DFT results

1. monoclinic Mn2Fe3Co2 (space group Cm, No. 8): HSE06 hybrid DFT (remark: doubtful: it includes the strain energy of another functional's geometry) heat of formation 0.2 eV atom⁻¹
2. rhombohedral AgCO3 (space group R-3c, No. 167): r²SCAN+rVV10 calculated energy gap 0.0 eV
3. rhombohedral WHf4C5 (space group R3m, No. 160): PET-OMAD-S (machine-learned potential) elastic stiffness constant C44 48.07 GPa, ν_VRH 0.401, polycrystalline longitudinal sound velocity 4.528 km/s, isotropic aggregate VS 1.838 km/s, Debye temperature (elastic) 252.0 K
4. orthorhombic FeNi5 (space group Cmmm, No. 65), [001] axis strained uniaxially by +3%: EAM (force field) mean atomic volume 11 Å^3/atom